Computed values

Task: estimate the r²SCAN+rVV10 result for Hg substituting for Tl in a sheet of CaTlI3 (1 in 6).
Answer: M_tot per cell 1 Bohr magnetons and largest on-site spin moment 0.373 Bohr magnetons